DFT results

cubic CuTi3 (space group Pm-3n) / DFT-PBEsol / formation energy -0.09 eV per atom